the Ge2 Ni2 Sr1 (1 0 1) surface (I4/mmm, No. 139) (outermost layer Ge, subsurface Ni) was studied in r2SCAN, where its outward relaxation of surface Ge atoms relative to the slab center equals 0.01 Å.
Within r2SCAN, the (10-10) surface of Ta2V3Si (P63/mmc) (ending in half a plane of Si over 2 V) is found to have an outward relaxation of surface Si atoms relative to the slab center of -0.29 Å.
Within r2SCAN, the Ca3 In1 N3 (0 0 1) surface (Cmcm, No. 63) (outermost layer Ca3 In1 N3, subsurface Ca3 In1 N3) is found to have an outward relaxation of surface In atoms relative to the slab center of 0.19 Å.
Within r2SCAN, the ordered ZnSe0.5S0.5 (1 1 2) surface (P-4m2, No. 115) (outermost layer Zn2SeS, subsurface Zn2SeS) is found to have an outward relaxation of surface Zn atoms relative to the slab center of -0.46 Å, an outward relaxation of surface Se atoms relative to the slab center of 0.22 Å and an outward relaxation of surface S atoms relative to the slab center of 0.06 Å.
Within r2SCAN, the F2 O4 Pb2 S1 (3 1 -1) surface (C2/c, No. 15) (outermost layer O (out of PbOF), subsurface PbF (out of PbOF) and S) is found to have an outward relaxation of surface O atoms relative to the slab center of -0.35 Å.
Within r2SCAN+rVV10, the (10-14) surface of CsNdTe2 (R-3m) (ending in Te over CsNd) is found to have an outward relaxation of surface Te atoms relative to the slab center of 0.02 Å.
Within r2SCAN, the Ag2 Ba2 Ni1 O2 Se2 (1 0 5) surface (I4/mmm, No. 139) (outermost layer a half-occupied layer of O, subsurface Ag) is found to have an outward relaxation of surface O atoms relative to the slab center of -0.48 Å.
Within r2SCAN+rVV10, the Ag2 Cu1 Ta1 Te4 (0 0 1) surface (P-42m, No. 111) (outermost layer a half-occupied layer of Cu, subsurface 2 Te) is found to have an outward relaxation of surface Cu atoms relative to the slab center of -0.39 Å.
The (100) surface of delta-NiIn (Pm-3m) (ending in half a plane of In over Ni) was studied in r2SCAN, where its outward relaxation of surface In atoms relative to the slab center equals -0.17 Å.
the Cu2 O8 Ti3 (1 1 1) surface (C2/m, No. 12) (outermost layer O, subsurface CuTiO2) was studied in r2SCAN, where its outward relaxation of surface O atoms relative to the slab center equals 0.03 Å.
the Ba1 Ge1 Ni1 (1 0 1) surface (Pnma, No. 62) (outermost layer Ba, subsurface BaGe) was studied in r2SCAN, where its outward relaxation of surface Ba atoms relative to the slab center equals -0.31 Å.
Within r2SCAN, the (100) surface of Ca3BN3 (P4/mmm) (ending in half a plane of Ca2N over CaBN2) (remark: The ionisation energy lies outside the usual range, so it may be wrong) is found to have an outward relaxation of surface Ca atoms relative to the slab center of -0.19 Å and an outward relaxation of surface N atoms relative to the slab center of -0.28 Å.
Within r2SCAN, the Cu3 Er2 Rb1 S5 (0 0 1) surface (Cmcm, No. 63) (outermost layer a half-occupied layer of RbCuS, subsurface S) is found to have an outward relaxation of surface Rb atoms relative to the slab center of -0.10 Å, an outward relaxation of surface Cu atoms relative to the slab center of -0.33 Å and an outward relaxation of surface S atoms relative to the slab center of 0.11 Å.
The (101) surface of La5Sn3O (I4/mcm) (ending in half a plane of La over Sn) was studied in r2SCAN, where its outward relaxation of surface La atoms relative to the slab center equals -0.39 Å.
the Ba1 O6 P2 (0 1 0) surface (P2_12_12_1, No. 19) (outermost layer O, subsurface P and 2 O) was studied in r2SCAN, where its outward relaxation of surface O atoms relative to the slab center equals 0.10 Å.
The (101) surface of Cu2AuGaTe4 (I-42m) (ending in half a plane of Au over Te) was studied in r2SCAN+rVV10, where its outward relaxation of surface Au atoms relative to the slab center equals -0.96 Å.